formula & method & strongest IR peak position [cm^-1] & IR intensity of the most intense mode [km/mol] & total IR intensity [km/mol] & highest infrared-active longitudinal optical mode frequency [cm^-1] \\
\hline
rhombohedral As2Te3 & r2SCAN+rVV10 and r2SCAN & 15 & 7745 & 8160 & 188 \\